compound  symmetry  functional  result
SrSnO3 (strontium tin oxide)  Imma  DFT-r2SCAN  C44 82.1 GPa; C55 49.9 GPa; C66 54.6 GPa
Mg3Cu8Ge  R3m  DFT-r2SCAN  C11 172 GPa; C12 81.3 GPa; C13 74.6 GPa; C33 183 GPa; C44 31.5 GPa; C14 -8.6 GPa
Sc2RhSi3  Cm  DFT-r2SCAN  C11 209 GPa; C12 109 GPa; C13 71.2 GPa; C22 197 GPa; C23 109 GPa; C33 171 GPa
Sr2CaNbO6  P2_1/c  DFT-r2SCAN  C44 59.6 GPa; C55 51.3 GPa; C66 56.8 GPa; C15 2.1 GPa; C25 -11.1 GPa; C35 13.5 GPa
MnRhIrPt  Pmmm  DFT-r2SCAN  C11 355 GPa; C12 194 GPa; C13 186 GPa; C22 367 GPa; C23 168 GPa; C33 390 GPa
Rh4In3Sn  I4/mmm  DFT-r2SCAN  C11 245 GPa; C12 118 GPa; C13 148 GPa; C33 212 GPa; C44 76.2 GPa; C66 82.6 GPa
Sr2Pd3ZnAl4  P-4m2  DFT-r2SCAN  C11 114 GPa; C12 51.9 GPa; C13 71.1 GPa; C33 99.8 GPa; C44 24.5 GPa; C66 14.4 GPa
Zr7O11N2  P1  DFT-r2SCAN  C24 9.6 GPa; C25 2.6 GPa; C26 -5.1 GPa; C34 -2.7 GPa; C35 37.4 GPa; C36 -9.0 GPa